First-principles data

Formula, Symmetry, Case, Theory, Remark, Result
CuYSTe, P2₁/c, -, MACE-MPA-0 (machine-learned potential), -, cell volume per atom 21.8 A^3/atom
Ga₂In₃As₂Sb₃ (11-20) surface, R3m, 8.8 Å film, DFT-LDA, doubtful: it includes the strain energy of another functional's geometry, specific surface energy 0.56 J m-2
PdCoCaGe₂, I-4m2, -, r2SCAN meta-GGA, -, DOS within ~0.2 eV of EF 0.442 states/eV per atom; near-EF spin polarization 12.67 %; largest local magnetic moment (spin contribution) 1.157 Bohr magnetons
Cu₅PdBaP₂, P4/mmm, "neutral P on the Pd site, 36-atom cell, from the pure elements", r2SCAN meta-GGA, -, E_f -0.19 eV
La4AgZn3, P4/mmm, "Mg substituting for Ag, 1 in 4", r²SCAN+D3(BJ)-ATM+SOC, doubtful: it includes the strain energy of another functional's geometry, energy of substitution 0.31 eV
Al₆PAs₅, C222, "neutral vacancy on the Al sublattice (next to 4 As), 48-atom cell, from the pure elements", r2SCAN meta-GGA, -, E_f 4.60 eV
ZnSiSbAs, I212121, -, r2SCAN meta-GGA, -, Debye characteristic temperature from elastic data 324.8 K
Zn₆S₅Te, R3, "P substitutional on S (site 3 of 3), 1 in 20", r2SCAN meta-GGA, -, lattice parameter a 6.727 Å; lattice parameter c 19.23 Å; average nearest-neighbor distance at the 4-coordinate dopant site 2.302 Å; relative variation of the volume per atom 0.024 %
Sn₂RhCo₃Sc₂, Fmmm, -, r2SCAN meta-GGA, -, crystallographic density Dx 8.128 g/cc; mean nearest-neighbor separation 2.710 Å; lattice parameter a 6.479 Å; cell length b 8.690 Å; lattice parameter c 8.811 Å; mean interatomic distance between cobalt and its 8 nearest neighbouring atoms 2.722 Å
BiTeS (001) surface, C2/m, 22.5 Å film, r2SCAN meta-GGA, -, E_vac − E_VBM 4.59 eV
AlAu (0001) surface, P6₃/mcm, 9.5 Å film, r²SCAN+SOC, -, specific surface energy 1.04 J m-2
AcCsTe₂, R-3m, -, r²SCAN+D4+SOC, -, hole effective mass (harmonic mean over directions) 0.479 m_e
W₄TaTi₃ (100) surface, Cmm2, 4.7 Å film, r2SCAN meta-GGA, -, specific surface energy 2.89 J m-2
YK₂CsI₆, R3, "neutral Cs on the K site (site 1 of 2), 30-atom cell", HSE06 hybrid DFT, -, theoretical largest gap near EF 4.560 eV; theoretical energy gap between occupied and unoccupied states 4.560 eV
TiHfTe₄, P2/m, "Lu substitutional on Hf, 1 in 4", rVV10, -, DOS within ~0.4 eV of EF 0.398 states/eV per atom
Zn₃AuNiRhZr₃, P3, "neutral Au on the Zr site, 27-atom cell", OFR2, -, DOS within ~0.4 eV of EF 0.624 states/eV per atom
Nb2VCr21, C2/m, -, MACE-MPA-0 (machine-learned potential), -, transverse sound velocity vt of the polycrystalline aggregate 3.688 km s⁻¹; Debye characteristic temperature from elastic data 529.2 K
NbSi, P2₁3, "vanadium substitutional on Nb, 1 in 16", HSE06 hybrid DFT, -, DOS within ~0.4 eV of EF 0.333 states/eV per atom
PtPd₈CuFe, Cm, -, MS1, doubtful: it includes the strain energy of another functional's geometry, ΔE_mix vs. C2/m Fe₂Pd₈Pt and C2/m Cu₂Pd₈Pt -6.525 meV per atom
Ga₂BP₃, P3m1, "neutral vacancy on the Ga sublattice (site 4 of 4), 48-atom cell", PBEsol+SOC, -, largest local magnetic moment (spin contribution) 0.258 Bohr magnetons; maximum absolute m_orb over all atomic sites 0.002 Bohr magnetons
Li2CdSiTe3Se, Cm, -, HSE06 hybrid DFT, -, Debye characteristic temperature from elastic data 191.8 K
CuCo₄Sc₅, P4/mmm, -, r²SCAN+rVV10, -, cell volume per atom 15.2 A^3/atom
Ag₂CoSc₃ (010) surface, Cmmm, 6.8 Å film, r2SCAN meta-GGA, -, specific surface energy 1.39 J m-2
MoW₃S₃Te₅, P1, "neutral vacancy on the Te sublattice (site 1 of 5), 24-atom cell, from the pure elements", rVV10, -, E_f 2.19 eV
AgSbSe (010) surface, Pnma, 6.4 Å film, HISS+SOC, doubtful: it includes the strain energy of another functional's geometry, specific surface energy 0.28 J m-2
Ga₆InAsSb₆, P1, "neutral vacancy on the Ga sublattice (site 3 of 6), 42-atom cell", rMS-RPBEl, "doubtful: the moment doesn't fit the electron count, so bands are partly filled on this k-mesh", total spin moment per cell 0.778 Bohr magnetons; largest local magnetic moment (spin contribution) 0.104 Bohr magnetons
BiIn₄ (010) surface, C2/m, 9.4 Å film, rMS-RPBEl, -, DOS within ~0.2 eV of EF 0.494 states/eV per atom
AgIrMoW (010) surface, Pmm2, 15.7 Å film, DFT (PBEsol), -, specific surface energy 2.33 J m-2
AlCuPt₂, P4/mmm, "Cd substitutional on Al, 1 in 8", r²SCAN+rVV10, -, energy of substitution 1.81 eV
silver tetraiodocadmate, I-42m, -, r2SCAN meta-GGA, -, theoretical min. direct gap 2.276 eV
Ga₃V₄Ta, Immm, -, HSE06 hybrid DFT, -, theoretical bandgap 0.00 eV
Al₅Rh₄Nb (110) surface, P4/mmm, 6.3 Å film, DFT (PBEsol), -, work function φ 4.67 eV